Computed values

When LaMg$_{2}$PtGe (space group I4mm) is calculated with DFT (r2SCAN), the absorption of a small sphere in water (400 to 700 nm) is 17 μm²/μm³ and the absorption of a small sphere in water (700 to 1350 nm) is 4.8 μm²/μm³.
When YScCo₂Ge₂ (space group P-3m1) is calculated with DFT (r2SCAN), the absorption of a small sphere in water (400 to 700 nm) is 16 μm²/μm³ and the absorption of a small sphere in water (700 to 1350 nm) is 6.9 μm²/μm³.